Relaxed structures from a DFT study of these cases:
- a regular Ge-Ge bond with added 2 H near the interface of GeO2 on Ge(001) (model 2)
- a regular Ge-Ge bond near the interface of GeO2 on Ge(001) (model 2)

They can include metastable forms and reference structures, such as a clean host or a free molecule. Learned potentials proposed many of the starting structures, and made any amorphous part.

A periodic cell (Ge124H6O64, charge +1, net moment 1 μB), relaxed in HSE06:
194
Lattice="11.3532 0 0 0 11.3532 0 -0.3471 0.6245 28.2975" pbc="T T T"
O 11.107 2.506 0.079
Ge 4.571 4.305 0.114
O 6.2 8.15 0.136
Ge 7.641 1.665 0.194
O 0.649 8.355 0.183
O 3.986 9.788 0.327
O 9.847 10.143 0.882
O 9.539 4.499 1.035
Ge 5.202 8.956 1.338
Ge 2.913 5.682 1.435
Ge 11.058 8.999 1.539
Ge 5.86 2.814 1.557
Ge 8.706 11.322 1.626
Ge 0.38 2.425 1.744
Ge 8.397 5.701 1.666
Ge 2.245 0.738 1.752
Ge 1.37 4.392 2.845
Ge 4.127 7.27 2.849
Ge 6.903 10.134 2.81
Ge 9.809 7.3 2.858
Ge 4.192 1.622 2.955
Ge 1.287 10.203 2.996
Ge 9.924 1.484 3.114
Ge 6.967 4.364 3.087
Ge 11.259 5.836 4.236
Ge 5.574 0.157 4.344
Ge 2.713 8.672 4.297
Ge 8.317 8.668 4.264
Ge 8.459 2.966 4.414
Ge 2.803 3.083 4.367
Ge 5.546 5.893 4.361
Ge 11.266 0.107 4.562
Ge 1.293 7.245 5.721
Ge 4.161 10.065 5.743
Ge 1.395 1.609 5.794
Ge 6.992 1.563 5.787
Ge 9.894 4.423 5.75
Ge 4.153 4.479 5.814
Ge 7.005 7.259 5.773
Ge 9.744 10.029 5.789
Ge -0.052 3.009 7.19
Ge 5.583 3.019 7.178
Ge 8.443 5.824 7.155
Ge 2.709 5.865 7.198
Ge 11.207 8.627 7.164
Ge 5.578 8.669 7.184
Ge 2.774 11.506 7.179
Ge 8.394 11.489 7.205
Ge 1.296 10.087 8.546
Ge 4.178 1.58 8.597
Ge 9.853 1.567 8.581
Ge 1.33 4.419 8.636
Ge 7.014 4.423 8.588
Ge 9.838 7.21 8.618
Ge 4.161 7.253 8.605
Ge 6.987 10.087 8.623
Ge 2.76 2.985 10.03
Ge 8.432 2.994 9.981
Ge -0.099 5.811 10.049
Ge 5.583 5.821 10.024
Ge 8.402 8.632 10.006
Ge 2.721 8.687 9.961
Ge -0.087 11.501 10.013
Ge 5.593 11.536 10.017
Ge 7.007 1.62 11.426
Ge 9.822 4.378 11.442
Ge 1.356 7.254 11.402
Ge 9.833 10.044 11.401
Ge 4.143 10.101 11.363
Ge 1.341 1.564 11.453
Ge 4.187 4.388 11.468
Ge 6.982 7.247 11.463
Ge 2.769 5.851 12.834
Ge -0.078 8.631 12.813
Ge 5.502 8.689 12.808
Ge 2.809 11.499 12.838
Ge 8.378 11.466 12.759
Ge -0.092 2.984 12.859
Ge 5.615 3.002 12.93
Ge 8.4 5.792 12.86
Ge 9.811 1.474 14.161
Ge 1.335 4.461 14.239
Ge 9.904 7.166 14.231
Ge 1.41 10.013 14.185
Ge 6.896 10.141 14.194
Ge 4.228 1.508 14.327
Ge 4.153 7.267 14.308
Ge 7.008 4.441 14.4
Ge 8.245 8.523 15.371
Ge 2.817 3.059 15.55
Ge 0.026 11.489 15.485
Ge 8.444 2.882 15.594
Ge 2.685 8.604 15.749
Ge -0.095 5.788 15.773
Ge 5.867 6.239 15.765
Ge 5.589 11.434 15.87
O 7.128 7.405 16.148
H 3.677 3.956 16.448
Ge 1.262 1.746 16.84
O 8.832 9.364 16.807
Ge 10.132 3.952 16.956
Ge 7.131 1.568 17.132
Ge 10.418 9.991 17.129
Ge 1.092 7.378 17.244
Ge 3.959 10.055 17.243
O 5.255 6.173 17.442
O 0.048 2.851 17.544
O 0.042 8.694 17.82
O 6.188 2.751 18.102
Ge 2.53 0.459 18.533
O 9.262 4.29 18.46
O 4.562 8.89 18.461
O 10.085 11.093 18.505
O 1.706 6.58 18.726
Ge 5.328 7.348 18.745
Ge 8.462 0.445 18.838
O 3.55 2.86 18.922
O 7.328 10.458 18.953
H 0.071 11.156 19.165
Ge 5.186 2.657 19.512
H 2.987 3.432 19.485
O 1.022 11.068 19.536
O 6.82 7.785 19.566
O 4.502 6.413 19.985
Ge 9.866 4.282 20.081
O 5.31 1.042 20.181
H 8.646 1.174 20.168
O 10.831 5.724 20.308
Ge 1.212 5.906 20.259
Ge 7.241 9.327 20.258
O 10.827 2.861 20.468
O 1.874 4.254 20.523
O 5.551 3.797 20.756
O 8.797 9.156 21.006
O 8.484 4.114 21.096
Ge 5.212 5.432 21.235
Ge 0.975 11.28 21.346
Ge 0.913 3.055 21.422
O 1.708 1.502 21.503
O 6.234 10.08 21.486
O 1.65 6.857 21.644
O 10.647 11.137 21.623
Ge 5.625 11.691 21.747
O 1.935 9.972 21.871
O 6.66 6.032 21.977
Ge 9.598 9.935 22.34
O 4.017 8.298 22.354
Ge 7.944 4.976 22.5
O 3.972 5.403 22.455
O 6.503 1.517 22.653
Ge 3.048 6.853 22.687
O 4.21 11.335 22.695
Ge 3.37 9.837 22.852
O 0.511 3.596 23.002
O 9.292 5.903 23.072
O 10.351 8.62 23.177
O 8.593 10.904 23.364
O 7.419 3.925 23.768
Ge 9.365 7.398 23.951
Ge 6.697 2.398 24.144
O 7.73 8.022 24.072
O 0.699 11.125 24.206
O 2.685 6.925 24.389
H 1.397 10.478 24.42
O 2.926 9.701 24.547
Ge 0.907 3.311 24.681
O 2.546 2.738 24.766
O 5.293 2.791 25.077
Ge 8.405 11.245 25.064
O 7.808 1.526 25.164
O -0.132 2.141 25.442
O 0.666 4.865 25.374
O 10.253 7.147 25.405
Ge 3.354 8.199 25.391
O 5.1 8.2 25.357
Ge 6.811 8.518 25.482
O 7.142 10.223 25.713
Ge 0.124 11.786 25.719
Ge 3.808 2.737 25.965
O 9.868 11.137 26.011
Ge 10.77 5.713 26.231
O 9.379 4.707 26.553
O 7.504 7.529 26.73
O 3.82 1.285 26.94
O 2.509 8.148 26.887
O 3.521 4.112 27.002
O 1.265 11.357 26.967
H 6.628 1.803 27.217
O 0.203 6.317 27.649
O 5.33 6.089 27.675
Ge 2.675 11.775 27.972
Ge 9.168 3.864 28.082
Ge 1.323 7.597 28.092
Ge 6.598 7.199 28.189

A periodic cell (Ge124H6O64), relaxed in HSE06:
194
Lattice="11.3532 0 0 0 11.3532 0 -0.3471 0.6245 28.2975" pbc="T T T"
O 11.165 2.559 0.08
Ge 4.605 4.356 0.094
O 6.306 8.225 0.122
O 0.683 8.4 0.147
Ge 7.692 1.729 0.185
O 4.067 9.852 0.329
O 9.908 10.223 0.868
O 9.602 4.572 1.003
Ge 5.289 9.015 1.321
Ge 2.948 5.767 1.374
Ge 5.914 2.889 1.542
Ge 11.118 9.067 1.508
Ge 8.765 0.044 1.616
Ge 8.455 5.771 1.632
Ge 2.314 0.813 1.721
Ge 0.444 2.496 1.74
Ge 1.419 4.486 2.814
Ge 4.177 7.339 2.811
Ge 9.855 7.381 2.831
Ge 6.962 10.214 2.8
Ge 4.245 1.708 2.94
Ge 1.346 10.282 2.966
Ge 9.979 1.563 3.106
Ge 7.025 4.445 3.065
Ge -0.045 5.927 4.214
Ge 8.373 8.753 4.248
Ge 5.628 0.248 4.324
Ge 2.856 3.182 4.341
Ge 5.598 5.976 4.335
Ge 2.774 8.759 4.269
Ge 8.513 3.053 4.402
Ge -0.025 0.187 4.545
Ge 9.941 4.524 5.733
Ge 1.34 7.344 5.698
Ge 4.21 10.168 5.723
Ge 1.444 1.712 5.771
Ge 7.036 1.657 5.775
Ge 4.203 4.574 5.797
Ge 7.05 7.354 5.753
Ge 9.795 10.121 5.774
Ge 8.492 5.929 7.141
Ge 8.443 0.234 7.19
Ge 2.824 0.263 7.163
Ge -0.001 3.117 7.171
Ge 5.627 3.117 7.17
Ge 2.759 5.97 7.178
Ge 11.254 8.726 7.154
Ge 5.63 8.78 7.161
Ge 1.336 10.205 8.526
Ge 4.215 1.691 8.602
Ge 9.894 1.683 8.556
Ge 1.377 4.532 8.621
Ge 7.054 4.537 8.571
Ge 9.882 7.316 8.617
Ge 4.199 7.384 8.577
Ge 7.037 10.19 8.617
Ge 2.756 8.81 9.945
Ge -0.047 0.271 9.99
Ge 5.635 0.286 10.011
Ge 2.794 3.111 10.039
Ge 8.479 3.114 9.96
Ge -0.04 5.929 10.048
Ge 5.623 5.961 9.986
Ge 8.449 8.741 10.016
Ge 7.051 1.742 11.397
Ge 9.874 4.493 11.428
Ge 4.214 4.573 11.438
Ge 1.397 7.396 11.411
Ge 4.168 10.216 11.361
Ge 9.892 10.17 11.391
Ge 1.355 1.687 11.454
Ge 7.008 7.356 11.468
Ge 8.421 11.587 12.731
Ge 5.657 3.185 12.842
Ge 8.462 5.907 12.844
Ge -0.013 8.79 12.836
Ge 5.503 8.787 12.818
Ge 2.83 11.631 12.828
Ge -0.082 3.098 12.886
Ge 2.813 6.018 12.866
Ge 6.903 10.283 14.131
Ge 9.82 1.564 14.194
Ge 4.234 1.759 14.21
Ge 1.35 4.621 14.234
Ge 9.923 7.329 14.216
Ge 1.486 10.146 14.246
Ge 7.078 4.53 14.36
Ge 4.18 7.409 14.413
Ge 8.24 8.681 15.344
Ge 2.82 3.22 15.546
Ge 0.069 11.623 15.517
Ge 8.407 2.926 15.649
Ge 5.599 0.361 15.665
Ge 5.969 6.295 15.745
Ge -0.09 5.947 15.759
Ge 2.782 8.815 15.911
O 7.16 7.534 16.14
H 3.696 4.084 16.464
O 8.832 9.639 16.684
Ge 1.244 1.935 16.842
Ge 10.116 4.084 16.893
Ge 4.107 10.486 17.134
Ge 7.049 1.618 17.237
Ge 10.415 10.193 17.188
Ge 1.05 7.547 17.279
O 5.543 5.882 17.413
O 0.068 3.073 17.552
O -0.099 8.773 17.827
O 5.964 2.686 18.229
H 5.1 9.955 18.153
O 9.134 4.365 18.331
Ge 2.603 0.661 18.378
O 9.987 11.31 18.464
O 4.015 7.965 18.68
O 1.606 6.728 18.81
Ge 5.315 6.816 18.873
H 3.188 7.517 18.939
Ge 8.324 11.699 18.928
O 7.42 10.178 19.014
O 3.451 1.881 19.357
O 1.593 10.949 19.376
O 6.694 7.554 19.638
Ge 5.113 2.241 19.684
O 4.621 5.631 19.938
Ge 9.608 4.439 19.99
H 8.496 1.076 20.25
Ge 0.975 5.887 20.233
O 10.591 5.875 20.15
O 5.916 0.801 20.274
Ge 7.246 9.06 20.316
O 1.539 4.221 20.381
O 10.406 3.021 20.64
O 8.077 4.512 20.788
Ge 0.923 11.154 20.973
O 5.215 3.228 21.12
O 8.76 8.782 21.098
O 10.582 10.855 21.206
Ge 0.653 3.033 21.349
O 1.329 1.445 21.395
Ge 4.955 4.909 21.464
O 6.276 9.741 21.616
O 1.369 6.732 21.705
Ge 5.628 11.341 21.78
O 1.562 9.828 21.902
O 3.925 11.066 21.96
O 3.782 8.066 22.126
Ge 9.696 9.754 22.218
O 6.233 5.581 22.442
Ge 7.785 4.795 22.478
O 3.557 5.134 22.463
Ge 3.149 9.643 22.548
Ge 2.816 6.686 22.668
O 0.533 3.576 22.99
O 9.145 5.69 23.078
O 10.401 8.438 23.107
O 6.101 0.841 23.198
O 7.661 3.301 23.339
O 8.83 10.827 23.302
Ge 9.352 7.247 23.839
O 7.722 7.881 23.97
Ge 6.708 2.134 24.183
O 0.736 11.09 24.203
O 3.039 9.682 24.315
H 1.499 10.505 24.343
O 2.631 6.909 24.384
Ge 0.985 3.254 24.634
O 2.653 2.733 24.727
Ge 8.536 11.123 25.001
O 5.449 2.91 25.114
O 7.885 1.377 25.217
O 10.262 7.038 25.288
O 5.119 8.145 25.299
Ge 3.377 8.228 25.267
O 0.763 4.795 25.38
Ge 6.841 8.429 25.376
O -0.023 2.103 25.468
O 7.25 10.106 25.608
Ge 0.204 11.74 25.717
Ge 3.906 2.782 25.931
O 9.961 11.066 26.017
Ge 10.85 5.674 26.168
O 9.446 4.691 26.525
O 7.523 7.478 26.663
O 2.523 8.285 26.773
O 3.918 1.331 26.917
O 3.592 4.153 26.97
O 1.372 11.35 26.964
H 6.688 1.868 27.206
O 0.267 6.382 27.552
O 5.338 6.176 27.684
Ge 2.763 11.829 27.948
Ge 1.376 7.672 27.99
Ge 9.226 3.908 28.076
Ge 6.648 7.25 28.155
